Ga4B2P5Sb (space group P3m1) | PET-OMat-S (machine-learned potential) (remark: without LO-TO splitting) | highest Γ-point phonon frequency 742 cm⁻¹